3C-SiC (F-43m), manganese interstitial, defect charge +2, spin moment 5 μ_B, concentration 1·10²⁰ cm⁻³, neglecting scattering by free electrons and holes; PBEsol (partly with r²SCAN force constants) + T-matrix and Boltzmann transport (remark: the same calculation in r2SCAN missed its lab check on dopants that give free carriers; the defect's scattering is probably a little low; leaves out scattering by the defect's spin or reorientation; may not be converged in the phonon mesh); lattice thermal conductivity κ_L at room temperature for a boundary mean free path of 20 nm: 27.1 W/m·K; lattice thermal conductivity κ_L at room temperature for a boundary mean free path of 100 nm: 56.2 W/m·K; lattice thermal conductivity κ_L at room temperature for a boundary mean free path of 1000 nm: 99.2 W/m·K
ZnInGaO₄ (R3m), gadolinium incorporated on the zinc sublattice, ordered cell, q = +1, no phonon-electron scattering, n_def = 1e20 cm⁻³, isotropic average; r²SCAN + T-matrix and Boltzmann transport (remark: this method missed its lab check on dopants that give free carriers; the real, disordered material conducts heat much less well); lattice thermal conductivity at room temperature with defect scattering from the mass difference only: 19.7 W/m·K